Task: estimate the SevenNet-0 (machine-learned potential) result for orthorhombic SnSiO₄ in Pmmm.
Answer: G_H 108.5 GPa, Young's modulus (Voigt–Reuss–Hill average) 279.5 GPa, polycrystalline Poisson's ratio ν (Hill average) 0.288, longitudinal acoustic velocity (polycrystalline average) 8.039 km/s, speed of sound (shear waves, polycrystal) 4.389 km/s and θ_D from elastic constants 668.6 K

Task: estimate the HSEsol result for a Pb_Na center in monoclinic MgNaBO₃ in C2/c (1 of 6 replaced).
Answer: theoretical largest energy gap near the Fermi level 2.911 eV, theoretical energy separation between the highest filled and lowest empty states 1.419 eV, net spin magnetization integrated over the cell 1 μB and highest spin magnetic moment among all atomic sites 0.161 μB

Task: estimate the DFT (LDA) result for an Al_In center in monoclinic InSc₃N₄ in C2/m (1 of 4 replaced) (remark: doubtful: it includes the strain energy of another functional's geometry).
Answer: substitution energy E_sub -2.7 eV

Q: What does DFT-PBE give for a (101)-cut slab of In₂Ag (ca. 9 Å thick, outermost indium exchanged for magnesium)?
A: The mean nearest-neighbour distance is 2.836 Å, the thickness d from the bottommost to the topmost atom is 6.625 Å and the first-neighbor distance from a substitutional site to the film's host atoms is 2.742 Å.

Measurements on bulk As2S3 (phase not stated) find a smallest direct gap of 2.8 eV (single crystal, absorption).
Task: estimate the HSE06@PBE result for a 2D form of triclinic As₂S₃ in P1̄ (number of layers: 1).
Answer: theoretical minimum direct band gap 3.160 eV

Q: What does PBE+D3(BJ) give for a 2D form of monoclinic SnTaS₄ in P2/m (2 monolayers)?
A: The WF is 5.5 eV.

Q: What does optB86b-vdW give for AlTa₃C₂ MAX phase?
A: The density of electronic states g(E) within roughly 0.4 eV on either side of the Fermi level is 0.205 states/eV per atom.

Task: estimate the r2SCAN+rVV10 result for Mo3ReS8 in Imm2 (remark: doubtful: it includes the strain energy of another functional's geometry).
Answer: ΔH_f -0.9 eV/atom

Task: estimate the optB88-vdW result for a neutral V_Sc center (site 3 of 3) in hexagonal Sc₅GaN₆ in P6̄m2 (36-atom supercell) (remark: doubtful: the moment doesn't fit the electron count, so bands are partly filled on this k-mesh).
Answer: net spin magnetization integrated over the cell 2.526 μB and highest spin magnetic moment among all atomic sites 0.495 μB

Task: estimate the PW91 result for delafossite PdCoO2 in R-3m.
Answer: density of electronic states g(E) within roughly 0.4 eV on either side of the Fermi level 0.289 states/eV per atom

Q: What does PBE+D3(BJ) give for a neutral S-on-In antisite (4-fold site) in In2CS in P3m1 (36-atom cell)?
A: The net spin magnetization integrated over the cell is 1 μB and the highest spin magnetic moment among all atomic sites is 0.425 μB.

Task: estimate the DFT-r2SCAN result for the (010) surface of HfTiSi2 in P21/m (9.2 Å film).
Answer: density of electronic states g(E) within roughly 0.2 eV on either side of the Fermi level 0.410 states/eV per atom

Q: What does LAK give for a neutral Mg vacancy (next to 2 Se and 2 Te) in Mg3SeTe2 in I-4m2 (30-atom cell, from the pure elements) (remark: doubtful: it includes the strain energy of another functional's geometry)?
A: The formation enthalpy is 4.3 eV.

Q: What does DFT-PBE give for a neutral V_Pt center (next to 4 Au and 8 Pt) in tetragonal Au₃Pt₅ in I4/mmm (32-atom supercell, Au-rich conditions) (remark: doubtful)?
A: The formation enthalpy is 1.4 eV.

Q: What does DFT-HSE06 give for a neutral V_Te center (next to 3 Sb) in a sheet of SbInSeTe₂ (35-atom supercell) (remark: doubtful)?
A: The ionization potential (IP) is 4.8 eV.

Task: estimate the DFT-PBEsol result for cubic Ge₃N₄ in I4̄3d.
Answer: lattice parameter along the a axis 6.808 Å

Task: estimate the DFT-PBEsol result for a neutral Vac_Sn center in orthorhombic SnVO₄ in Cmmm (24-atom supercell).
Answer: net spin magnetization integrated over the cell 0.000 μB

Measurements on Ag (Fm-3m) find a mean surface energy of 1.14 J/m² (crystal-vapor).
Task: estimate the SCC-DFTB (tight binding) result for fcc Ag(111) (16.4 Å thick layer).
Answer: surface formation energy 1.1 J m-2

Task: estimate the DFT (LDA) result for the (111) surface of NiAs2 in Fm-3m (10.2 Å film).
Answer: surface formation energy 0.9 J m-2

Task: estimate the DFT-PBEsol result for Zr substituting for Ti in TiTaSi4 in F222 (1 in 6).
Answer: substitution energy E_sub 0.2 eV

Task: estimate the rigid-ion Morse (force field) result for triclinic SnSiGeO₆ in P1.
Answer: incompressibility 14 GPa

Q: What does DFT-PBE give for NaCl-type SnP (remark: doubtful)?
A: The density of electronic states g(E) within roughly 0.4 eV on either side of the Fermi level is 0.321 states/eV per atom.

Task: estimate the DFT-PBEsol result for orthorhombic CuBa₂O₃(100) in Immm (7.6 Å thick layer).
Answer: mean nearest-neighbour distance 2.121 Å, vertical distance between the film's topmost and bottommost nuclei 6.004 Å and minimum nearest-neighbour distance 1.908 Å

Q: What does PBE+D3 give for a 2D form of GaSe?
A: The ionization potential (IP) is 5.9 eV.

Task: estimate the PW91 result for Si substituting for Al (next to 2 P and 2 Sb) in Al3PSb2 in Imm2 (6.67% Si) (remark: doubtful).
Answer: net spin magnetization integrated over the cell 0.250 μB and highest spin magnetic moment among all atomic sites 0.049 μB

Q: What does PET-OMAD-S (machine-learned potential) give for tetragonal ZrHfN₂(001) in I4₁/amd (6.8 Å thick layer)?
A: The surface formation energy is 1.4 J m-2.

Q: What does r2SCAN+rVV10 give for a 2D form of rhombohedral NiO₈ICl in R3 (number of layers: 1)?
A: The CBM effective mass is 0.66 mₑ.

Q: What does PET-OMat-S (machine-learned potential) give for cubic In₃ScN₄ in Pm3̄m?
A: The cell volume per atom is 13 Å^3/atom.

Q: What does PBE+D3(BJ) give for Ta2W2Se5Te3 in P3m1 (remark: doubtful)?
A: The density of electronic states g(E) within roughly 0.4 eV on either side of the Fermi level is 0.438 states/eV per atom.

Task: estimate the DFT-PBE result for orthorhombic KCsTe₃ in Cmc2₁.
Answer: cell volume per atom 44 Å^3/atom

Q: What does DFT-PBEsol give for NiAs-type CrTe(112̄0) (4.0 Å thick layer)?
A: The WF is 4.2 eV.

Q: What does DFT-PBEsol give for a neutral V_Al center (6-fold site) in θ-Al₂O₃ (30-atom supercell, Al-rich conditions)?
A: The formation enthalpy is 12.7 eV.